Computed values

intermetallic ZrAuCuZn (F-43m)
functional: DFT-HSE06
c<sub>44</sub>: 54.17 GPa
VRH Poisson's ratio: 0.384
aggregate compressional wave velocity V<sub>P</sub>: 4.123 km s⁻¹
transverse sound velocity v<sub>t</sub> of the polycrystalline aggregate: 1.791 km s⁻¹
θ<sub>D</sub> from elastic constants: 236.6 K

In<sub>6</sub>Te<sub>3</sub>Se<sub>2</sub>S (P1)
functional: r2SCAN+D3(BJ)
S–neighbour distance averaged over the 3 closest atoms: 2.584 Å

PtN2O2 (R-3m), at 1 GPa
functional: SevenNet-l3i5+D3(BJ) (machine-learned potential)
V/N: 14.9 Å³ per atom

VWS4 (Amm2, orthorhombic), fixed NbWS4 cell
functional: r2SCAN+D3(BJ)
electronic density of states near the Fermi level (within about 0.2 eV): 0.230 states/eV per atom
degree of spin polarisation around E<sub>F</sub>: -44.73 %
maximum atom-resolved spin moment: 1.008 μB

intermetallic BaHgIn<sub>3</sub> (I-4m2)
functional: HISS
remark: without LO-TO splitting
highest-frequency Γ mode without LO–TO splitting: 159 cm^-1

WC-type TaC, +2.25% shear strain between [11-20] and [1-100]
functional: rSCAN
electronic density of states near the Fermi level (within about 0.2 eV): 0.798 states/eV per atom
mean carrier speed at the Fermi energy: 3.758 10⁵ m/s

zinc-blende SnC (F-43m)
functional: DFT-r2SCAN
transverse sound velocity v<sub>t</sub> of the polycrystalline aggregate: 3.713 km s⁻¹
θ<sub>D</sub> from elastic constants: 484.4 K

Mn2P (I4/mcm), +3.6% shear strain between [001] and [110]
functional: DFT-PBEsol
remark: without LO-TO splitting
highest-frequency Γ mode without LO–TO splitting: 517 cm^-1

InB<sub>4</sub>Sb<sub>5</sub> (Imm2)
functional: DFT-PBEsol
electronic density of states near the Fermi level (within about 0.2 eV): 0.141 states/eV per atom

Be<sub>4</sub>Te<sub>3</sub>O (P-43m)
functional: DFT-PBEsol
V/N: 17.3 Å³ per atom

F (I4/m)
functional: rVV10
remark: doubtful: two programs disagree under rVV10
V/N: 15.4 Å³ per atom

tetragonal perovskite CsSrCl<sub>3</sub>
functional: DFT-HSE06
calculated energy gap: 6.47 eV

ordered PtS<sub>1.5</sub>Te<sub>0.5</sub> (P3m1)
functional: SCAN
remark: doubtful: it includes the strain energy of another functional's geometry
formation energy from the elements: -0.46 eV atom⁻¹

In<sub>3</sub>BP<sub>3</sub>Sb (Amm2)
functional: DFT-HSE06
calculated smallest direct gap: 0.988 eV
hole effective mass m<sub>h</sub>* harmonically averaged over directions: 0.154 m_0
isotropic shear modulus μ (Hill approximation): 40.97 GPa
E<sub>Hill</sub>: 103.4 GPa
VRH Poisson's ratio: 0.262
empirical-model Hv: 6.186 GPa

intermetallic HfPdAgAl (F-43m)
functional: r2SCAN+rVV10
electronic density of states near the Fermi level (within about 0.2 eV): 0.362 states/eV per atom
mean carrier speed at the Fermi energy: 5.523 10⁵ m/s

Cs3Sc2AlSb3H3 (R3)
functional: DFT-HSE06
remark: without LO-TO splitting
highest-frequency Γ mode without LO–TO splitting: 1618 cm^-1

Al<sub>6</sub>As<sub>5</sub>Sb (C222), at 2 GPa
functional: DFT-PBEsol
V/N: 23.3 Å³ per atom

hafnium telluride Hf<sub>3</sub>Te<sub>2</sub> (I4/mmm)
functional: rVV10
V/N: 25.7 Å³ per atom

intermetallic BaZnIn (C2/m)
functional: PET-OMat-S (machine-learned potential)
remark: doubtful: it relaxed to a cell whose proportions differ from the given one's by over 8%
isotropic shear modulus μ (Hill approximation): 13.25 GPa
E<sub>Hill</sub>: 33.98 GPa
VRH Poisson's ratio: 0.283
aggregate compressional wave velocity V<sub>P</sub>: 2.763 km s⁻¹
transverse sound velocity v<sub>t</sub> of the polycrystalline aggregate: 1.521 km s⁻¹
θ<sub>D</sub> from elastic constants: 161.2 K

Hf<sub>3</sub>SeS<sub>5</sub> (R3)
functional: rVV10
formation energy from the elements: -1.63 eV atom⁻¹

CaCuAsN (P4/nmm)
functional: PET-OMat-S (machine-learned potential)
V/N: 16.1 Å³ per atom

intermetallic AlTaPt<sub>2</sub> (Pmm2)
functional: r2SCAN-L
V/N: 15.8 Å³ per atom

calcium zinc phosphide CaZn<sub>5</sub>P<sub>4</sub> (P-3m1)
functional: DFT-r2SCAN
electronic density of states near the Fermi level (within about 0.2 eV): 0.055 states/eV per atom

titanium nickel silicide Ti<sub>2</sub>Ni<sub>2</sub>Si (Immm)
functional: DFT-PBEsol
aggregate compressional wave velocity V<sub>P</sub>: 6.583 km s⁻¹
transverse sound velocity v<sub>t</sub> of the polycrystalline aggregate: 3.166 km s⁻¹
θ<sub>D</sub> from elastic constants: 448.2 K